{"compound": "adsorbed SiF(CH3)3 on Ir(111)", "method": "rev-vdW-DF2", "remark": "this method missed its lab check", "E_ad (negative = bound) [eV]": -0.41, "formation energy w.r.t. CH4(g) + SiH4(g) + HF(g) + H2(g) [eV]": -1.12}
{"compound": "AlCl3 adsorbed on germanium (100)-(2×1) terminated with one Cl per dimer atom", "system": "molecularly adsorbed at 0.78 per nm²", "method": "RPBE-D3//r2SCAN+rVV10", "remark": "not checked against measurements; counts from the monomer, though the vapour can be largely dimers", "energy of adsorption, negative when adsorption is favorable [eV]": -0.38}
{"compound": "N2 on clean Ti(0001)", "system": "molecularly adsorbed at 0.84 per nm²", "method": "RPBE", "remark": "the same calculation in r2SCAN+rVV10 missed its lab check; the slab's magnetism is unchecked", "energy of adsorption, negative when adsorption is favorable [eV]": -2.96}
{"compound": "HfI4 adsorption complex on OH-covered amorphous HfO2, with 6.7 OH groups/nm²", "system": "molecularly adsorbed at 0.84 per nm²", "method": "rev-vdW-DF2//r2SCAN+rVV10", "remark": "not checked against measurements; one small patch, and a learned potential made the glass", "energy of adsorption, negative when adsorption is favorable [eV]": -2.40}
{"compound": "adsorbed SiBr(CH3)3 on W(110)", "method": "optB88-vdW//rev-vdW-DF2", "remark": "the same calculation in rev-vdW-DF2 missed its lab check", "E_ad (negative = bound) [eV]": -0.84, "formation energy w.r.t. CH4(g) + SiH4(g) + HBr(g) + H2(g) [eV]": -1.19}
{"compound": "SiH3(NiPr2) adsorbed on bare CoSi2(111), ending in a Si-Co-Si trilayer", "system": "coverage 0.91 per nm², intact", "method": "r2SCAN+rVV10", "remark": "not checked against measurements; at best metastable, as a reacted form is lower in r2SCAN+rVV10", "energy of adsorption, negative when adsorption is favorable [eV]": -0.75}
{"compound": "MoF4 surface species on an MoSi2(112) slab (tetragonal, Si-terminated)", "method": "RPBE//rev-vdW-DF2", "remark": "the same calculation in rev-vdW-DF2 missed its lab check; some starts fell apart, so it may be short-lived", "E_ad (negative = bound) [eV]": -1.91, "formation energy with Mo(s), HF(g) and H2(g) as reference states [eV]": -1.94}
{"compound": "SeEt2 adsorbed on bare Cu(111)", "system": "coverage 1.14 per nm², intact", "method": "r2SCAN+rVV10", "remark": "this method missed its lab check", "energy of adsorption, negative when adsorption is favorable [eV]": -1.28}
{"compound": "SiMe(OMe)3 adsorbed on hydroxylated α-Al2O3(0001), with 15.3 bridging OH per nm²", "system": "molecularly adsorbed at 0.73 per nm²", "method": "ωB97M-V//r2SCAN+rVV10", "remark": "not checked against measurements", "energy of adsorption, negative when adsorption is favorable [eV]": -0.90}
{"compound": "adsorbed SiH3F on Mo(111)", "method": "RPBE//rev-vdW-DF2", "remark": "the same calculation in rev-vdW-DF2 missed its lab check; some starts fell apart, so it may be short-lived", "E_ad (negative = bound) [eV]": -0.92, "ΔE_form with HF, SiH4 and H2 gases as the energy reference [eV]": -1.90}
{"compound": "CO adsorbed on hydroxylated anatase TiO2(001), with 4.7 terminal OH per nm²", "system": "coverage 0.78 per nm², intact", "method": "RPA@PBEsol//r2SCAN+rVV10", "remark": "not checked against measurements; the real surface's reconstruction is left out", "energy of adsorption, negative when adsorption is favorable [eV]": -0.18}
{"compound": "SiCl4 on the Ni/Si-terminated NiSi(010) surface (b < a < c setting)", "method": "rev-vdW-DF2", "remark": "this method missed its lab check", "E_ad (negative = bound) [eV]": -0.39, "ΔE_form with HCl, SiH4 and H2 gases as the energy reference [eV]": -3.55}
{"compound": "CH3CH2CH3* on Al/Sc-terminated Al3Sc(111)", "method": "r2SCAN+rVV10//rev-vdW-DF2", "remark": "the same calculation in rev-vdW-DF2 missed its lab check", "E_ad (negative = bound) [eV]": -0.40, "formation energy w.r.t. CH4(g) + H2(g) [eV]": 1.11}
{"compound": "NH3 on F/H-terminated AlN(10-10) (one F atop every surface Al, one H atop every surface N)", "system": "molecularly adsorbed at 1.08 per nm²", "method": "RPBE-D3//r2SCAN+rVV10", "remark": "not checked against measurements", "energy of adsorption, negative when adsorption is favorable [eV]": -0.61}
{"compound": "NiCp2 adsorbed on Ni-terminated δ-Ni2Si(100) (axes b < a < c)", "method": "rev-vdW-DF2", "remark": "this method missed its lab check", "E_ad (negative = bound) [eV]": -1.74, "formation energy with Ni(s), CH4(g) and H2(g) as reference states [eV]": 11.17}
{"compound": "Hf(OtBu)4 adsorbed on β-Si3N4(0001) with 6.0 NH2 and 6.0 NH per nm²", "system": "molecularly adsorbed at 0.67 per nm²", "method": "HSE06-D3//r2SCAN+rVV10", "remark": "not checked against measurements", "energy of adsorption, negative when adsorption is favorable [eV]": -1.01}
{"compound": "SiMe3(NEt2) adsorbed on amorphous Si2N2O with 1.7 NH2, 3.4 OH and 3.4 NH per nm²", "system": "molecularly adsorbed at 0.85 per nm²", "method": "rev-vdW-DF2//r2SCAN+rVV10", "remark": "not checked against measurements; one small patch, and a learned potential made the glass; the surface is metastable, as it has a lower form", "energy of adsorption, negative when adsorption is favorable [eV]": -0.72}
{"compound": "HCl/a-SiO2 (dried surface, strained exposed Si, 1.4 free OH nm⁻²)", "system": "molecularly adsorbed at 0.69 per nm²", "method": "RPA@PBEsol//r2SCAN+rVV10", "remark": "not checked against measurements; one small patch, and a learned potential made the glass; the surface is metastable, as it has a lower form", "energy of adsorption, negative when adsorption is favorable [eV]": -0.28}
{"compound": "CO2/Si0.5Ge0.5(100) with OH bonded to the dimer Si and H bonded to the dimer Ge, alternating from side to side along the row", "system": "molecularly adsorbed at 0.82 per nm²", "method": "rev-vdW-DF2//r2SCAN+rVV10", "remark": "not checked against measurements; one random arrangement of the alloy; at best metastable, as a reacted form is lower in r2SCAN+rVV10", "energy of adsorption, negative when adsorption is favorable [eV]": -0.29}
{"compound": "atomic Cl adsorbed on bare Ni(111)", "system": "coverage 1.20 per nm²", "method": "r2SCAN+rVV10", "remark": "this method missed its lab check", "energy of adsorption, negative when adsorption is favorable [eV]": -3.91, "E(adsorbate/surface) − E(surface) − ½E(Cl2) [eV]": -2.60}
{"compound": "SiH3I* on Si-terminated TaSi2(10-12)", "method": "r2SCAN+rVV10//rev-vdW-DF2", "remark": "the same calculation in rev-vdW-DF2 missed its lab check", "E_ad (negative = bound) [eV]": -0.43, "ΔE_form with SiH4, HI and H2 gases as the energy reference [eV]": -1.12}
{"compound": "SiH4/NiAl(110), clean surface", "system": "molecularly adsorbed at 1.08 per nm²", "method": "vdW-DF2", "remark": "the same calculation in r2SCAN+rVV10 missed its lab check; partly dissociated, with a bond stretched by over 18%", "energy of adsorption, negative when adsorption is favorable [eV]": 0.21}
{"compound": "Hf(MeCp)2Me(OMe) adsorbed on TiN(111), with a full layer of NH in the places of the next N", "system": "molecularly adsorbed at 0.68 per nm²", "method": "r2SCAN+rVV10", "remark": "not checked against measurements; an idealized termination", "energy of adsorption, negative when adsorption is favorable [eV]": -0.87}
{"compound": "HI adsorbed on Mo/N-terminated β-Mo2N(001)", "method": "rev-vdW-DF2", "remark": "this method missed its lab check", "E_ad (negative = bound) [eV]": -0.82}
{"compound": "(CH3)2NNH2 on Rh(111) with 7.9 preadsorbed NH per nm²", "system": "supercell area of 1.01 nm²", "method": "RPBE//rev-vdW-DF2", "remark": "the same calculation in rev-vdW-DF2 missed its lab check on clean surfaces", "E_ad (negative = bound) [eV]": 0.04}
{"compound": "Pt(PF3)4* on Si-terminated PtSi(011) (setting with b < a < c)", "method": "r2SCAN+rVV10//rev-vdW-DF2", "remark": "the same calculation in rev-vdW-DF2 missed its lab check", "E_ad (negative = bound) [eV]": -0.66, "reaction energy to form it from solid platinum and gaseous HF, PH3 and H2 [eV]": -8.75}
{"compound": "CH4 adsorbed on silicon (100)-(2×1) terminated with one Cl per dimer atom", "system": "molecularly adsorbed at 0.85 per nm²", "method": "r2SCAN+rVV10", "remark": "not checked against measurements", "energy of adsorption, negative when adsorption is favorable [eV]": -0.11}
{"compound": "adsorbed CH3CHCH2 on Si-terminated C54-TiSi2(111)", "method": "optB88-vdW//rev-vdW-DF2", "remark": "the same calculation in rev-vdW-DF2 missed its lab check", "E_ad (negative = bound) [eV]": -0.74, "formation energy w.r.t. CH4(g) + H2(g) [eV]": 2.06}
{"compound": "SiH3(NMe2) adsorbed on 4H-SiC(0001), with one H on each top Si atom", "system": "molecularly adsorbed at 1.02 per nm²", "method": "r2SCAN+rVV10", "remark": "not checked against measurements", "energy of adsorption, negative when adsorption is favorable [eV]": -0.33}
{"compound": "2,2,6,6-tetramethyl-3,5-heptanedione (enol) adsorbed on bare Cu2O(111)", "system": "molecularly adsorbed at 0.81 per nm²", "method": "r2SCAN+rVV10", "remark": "at best metastable, as a reacted form is lower in r2SCAN+rVV10", "energy of adsorption, negative when adsorption is favorable [eV]": -1.60}
{"compound": "(3-aminopropyl)triethoxysilane adsorbed on bare RuO2(110)", "system": "coverage 0.85 per nm², intact", "method": "vdW-DF2", "remark": "the same calculation in r2SCAN+rVV10 missed its lab check; at best metastable, as a reacted form is lower in r2SCAN+rVV10", "energy of adsorption, negative when adsorption is favorable [eV]": -3.01}
{"compound": "adsorbed HF on a hydroxylated rutile SnO2(110) slab with 4.7 terminal OH and 4.7 bridging OH per square nanometre", "system": "molecularly adsorbed at 0.78 per nm²", "method": "RPA+rSE@PBEsol//r2SCAN+rVV10", "remark": "not checked against measurements; partly dissociated, with a bond stretched by over 18%; depends on the slab's thickness", "energy of adsorption, negative when adsorption is favorable [eV]": -0.62}